DFT results

3C-SiC (F-43m), Be at the Si position (Be_Si), 3C polytype, charge 0, spin 1, about C2v symmetry, nucleus: Si with 4 C at 1.87 to 1.90 Å, 1.87 Å from the atom with the most spin, mean of 4 alike | DD-PBE0 on HSE06 geometries (remark: the isotropic part lacks core polarization) | Fermi-contact hyperfine coupling a for silicon-29 10.9 MHz | anisotropic ²⁹Si hyperfine constant b (A∥ = a + 2b) -0.52 MHz
diamond cubic Si (Fd-3m), Te on Si's site next to Zn on Si's site, charge +1, spin 1/2, about Cs symmetry, nucleus: Si with 3 Si at 2.32 to 2.36 Å and 1 Zn at 2.39 Å, with the most spin, mean of 2 alike | PBEsol on HSE06 geometries (remark: probably depends on the cell's size; the isotropic part lacks core polarization) | Fermi-contact hyperfine coupling a for silicon-29 -26.8 MHz | anisotropic ²⁹Si hyperfine constant b (A∥ = a + 2b) -11.7 MHz